Rh$_{3}$BaSi$_{6}$ in Cmcm, #63 / r²SCAN / Fermi-level DOS projected onto Ba 5d orbitals (per eV per Ba atom) 0.37 / Fermi-level DOS projected onto Rh 4d orbitals (per eV per Rh atom) 0.29 / Fermi-level DOS projected onto Si 3p orbitals (per eV per Si atom) 0.22
PtLaCa$_{2}$ in Pnma, #62 / r²SCAN / Fermi-level DOS projected onto Ca 3d orbitals (per eV per Ca atom) 0.49 / Fermi-level DOS projected onto La 5d orbitals (per eV per La atom) 1.60 / Fermi-level DOS projected onto La 4f orbitals (per eV per La atom) 0.088 / Fermi-level DOS projected onto Pt 5d orbitals (per eV per Pt atom) 0.12
Y$_{5}$SbTe$_{4}$ in I4/mmm, #139 / r2SCAN+rVV10 / Fermi-level DOS projected onto Y 4d orbitals (per eV per Y atom) 0.74 / Fermi-level DOS projected onto Sb 5s orbitals (per eV per Sb atom) 0.005 / Fermi-level DOS projected onto Sb 5p orbitals (per eV per Sb atom) 0.059 / Fermi-level DOS projected onto Te 5s orbitals (per eV per Te atom) 0.007 / Fermi-level DOS projected onto Te 5p orbitals (per eV per Te atom) 0.082
buckhornite (AuBiPb$_{2}$Te$_{2}$S$_{3}$) / r2SCAN+rVV10 / Fermi-level DOS projected onto Pb 6s orbitals (per eV per Pb atom) 0.002 / Fermi-level DOS projected onto Pb 6p orbitals (per eV per Pb atom) 0.005 / Fermi-level DOS projected onto Bi 6s orbitals (per eV per Bi atom) 0.001 / Fermi-level DOS projected onto Bi 6p orbitals (per eV per Bi atom) 0.003 / Fermi-level DOS projected onto Au 5d orbitals (per eV per Au atom) 0.080 / Fermi-level DOS projected onto Te 5s orbitals (per eV per Te atom) 0.016